α-cristobalite SiO2(101) with a single-silanol density of 4.9 nm⁻², band of the O-H stretch of OH bonded to Hf (the 3rd highest in wavenumber of 3 such; one mode per cell) at the reacting site before the step Hf-O-H* + SiH(NMe2)3 → Hf-O-SiH(NMe2)2* + HNMe2 (earlier: HfCl4 binds at O-H and loses Cl as HCl, then H2O replaces the grafted group's Cl with OH, releasing HCl (three times)), cell area 1.6 nm²; rev-vdW-DF2; mean bond length ⟨r⟩ of the stretching bonds: 0.973 Å